Calculated properties

Within EAM (force field), W$_3$Zr in Immm is found to have a lowest ω$_{opt}$(Γ) (< 0 if imaginary) of 111.2 cm⁻¹. As measured, unstrained O3Pu2 (β, hexagonal La2O3 type, P-3m1) has an ordered moment of 0.85 μB (for Pu). Within DFT (PBEsol), A-type O$_3$Pu$_2$ (+3.6% uniaxial deformation along [11$\bar{2}$0]) is found to have a largest on-site spin moment of 4.187 Bohr magnetons, a strain energy of 5.834 meV per atom and a uniaxial stress (tension positive) of 3.618 GPa. Cd$_2$Hg$_3$S$_2$Te$_3$ in Imm2 (at a pressure of 6 GPa) was studied in HSE06 hybrid DFT, where its theoretical E$_g$ equals 0.0 eV. Within r2SCAN+D3(BJ), C$_{26}$H$_{12}$Se$_8$ in P$\bar{1}$ is found to have a mean atomic volume of 14 Å3/atom. Within PBEsol+SOC, BMn$_6$Zr$_2$ in Fm$\bar{3}$m (UUD spin structure) is found to have a largest on-site spin moment of 1.672 Bohr magnetons, a highest atom-resolved orbital moment m$_L$ in absolute value of 0.021 Bohr magnetons and an energy relative to the solution from a ferromagnetic initial guess of 61.85 meV per Mn atom. MgZrIrCo in P42/mmc was studied in r2SCAN meta-GGA, where its mean atomic volume equals 15 Å3/atom. Sc5IrGa2 in I4/mmm (on the lattice of Ti5IrGa2) was studied in DFT (PBEsol), where its theoretical E$_g$ equals 0.0 eV. Within DFT-LDA, Cd$_6$S$_2$SeTe$_3$ in P3m1 (remark: doubtful: it includes the strain energy of another functional's geometry) is found to have a ΔH$_f$ of -0.4 eV per atom. Within revM06, Ge$_6$Se$_5$Te in C2/m (at a pressure of 2 GPa) is found to have a theoretical minimum vertical band gap of 1.358 eV. C$_{24}$H$_{56}$BiI$_9$N$_4$ in P$\bar{1}$ (+1.5% uniaxial deformation along [010]) was studied in DFT (PBEsol) (remark: doubtful), where its orientationally averaged effective hole mass (harmonic average) equals 3.080 m0. Within HSE06 hybrid DFT, GeC in P3m1 is found to have an electron band mass of 0.44 m0. Co$_3$GeTe$_2$ in P6$_3$/mmc was studied in rev-vdW-DF2, where its mean atomic volume equals 18 Å3/atom. Within PET-MAD-S 1.6+D3(BJ) (machine-learned potential), Cl$_2$F$_3$ISi in Cmce (at a pressure of 1 GPa) is found to have a mean atomic volume of 21 Å3/atom. NiTa in Pm$\bar{3}$m was studied in HISS (remark: doubtful: a missing or small moment may come from starting with too little spin, or none), where its density of states within about 0.2 eV of the Fermi energy equals 1.228 states/eV per atom and its average Fermi velocity equals 3.585 10⁵ m/s. C$_{17}$H$_{15}$PO$_4$ in P1 was studied in HSE06+D3(BJ) (remark: doubtful), where its orientationally averaged effective hole mass (harmonic average) equals 3.147 m0. Within r2SCAN-L, Ta5Mo in Cmmm (at 16 GPa) is found to have a density of states within about 0.2 eV of the Fermi energy of 1.066 states/eV per atom. As$_2$FeHf$_4$Zr$_2$ in Amm2 (ε = -3% along [010], all other strain components zero) was studied in HSE06 hybrid DFT, where its density of states within about 0.2 eV of the Fermi energy equals 0.533 states/eV per atom, its strain energy equals 13.60 meV per atom and its uniaxial stress (tension positive) equals -7.958 GPa. Nb$_3$O$_{10}$V in Pm was studied in rev-vdW-DF2, where its electron band mass equals 1.20 m0. Cd$_2$HgMg$_2$S$_4$Se in C2 (C2 ordering, 61% unlike pairs) was studied in PET-OMAD-S (machine-learned potential), where its mean atomic volume equals 20 Å3/atom. Within PET-OMat-S (machine-learned potential), Ga4AlN2P3 in R3m is found to have a lowest ω$_{opt}$(Γ) (< 0 if imaginary) of 58.31 cm⁻¹. Within r2SCAN meta-GGA, ordered Ga$_{0.5}$Al$_{0.5}$Sb in R3m is found to have an electron band mass of 0.06 m0. CsIrF6 in R-3m (+1.5% uniaxial strain along [0001], other dimensions held) was studied in PBEsol+SOC, where its largest on-site spin moment equals 0.691 Bohr magnetons and its highest atom-resolved orbital moment m$_L$ in absolute value equals 0.267 Bohr magnetons. Within N12, N$_8$Sc$_3$Ti$_5$ in R$\bar{3}$m (+2% uniaxial deformation along [1$\bar{1}$00]) is found to have a density of states within about 0.4 eV of the Fermi energy of 0.387 states/eV per atom. Within r2SCAN meta-GGA, NbS$_2$ in P6$_3$/mmc (relaxed from P63/mmc) is found to have a density of states within about 0.4 eV of the Fermi energy of 0.575 states/eV per atom.